KCeO<sub>2</sub> (No. 166) by DFT-r2SCAN → atomic volume 17.9 A^3/atom
H3P2O2Cl3 (Cm) by PET-MAD, harmonic (on a structure that the potential relaxed and DFT didn't) → frequency of the softest zone-centre optic mode with a machine-learning interatomic potential (negative when imaginary) -23 cm^-1, highest Γ-point phonon frequency without LO-TO splitting (machine-learning potential) 3230 cm^-1, lowest vibrational wavenumber among modes that double the unit cell (machine-learned force field, negative when imaginary) -25 cm^-1, imaginary soft-mode frequency from an ML potential (most negative value, 0 if none) -27 cm^-1, maximum phonon frequency (machine-learning potential) 3254 cm^-1
LuMgPb (No. 189), no spin by DFT-r2SCAN → K<sub>0</sub> 58 GPa
CsLaS<sub>2</sub> (No. 166) by DFT-PBE → net spin moment 0.00 μB per atom
Cr<sub>2</sub>NCl<sub>3</sub> (No. 11) by r2SCAN+U → atomic volume 17.1 A^3/atom
Hf<sub>4</sub>HgF<sub>2</sub> (No. 164) by r2SCAN+rVV10 → calculated density 12.36 g/cm^3, energy relative to the most stable decomposition products 113 meV atom⁻¹, cohesive energy (E<sub>coh</sub>) 5.62 eV/atom, DOS(E<sub>F</sub>) 0.25 per eV per atom
Rb<sub>3</sub>TeBr (No. 129) by DFT-r2SCAN → net spin moment 0.00 μB per atom
LaPd3Pt2 (P6222) by DFT-r2SCAN → net spin moment 0.00 μB per atom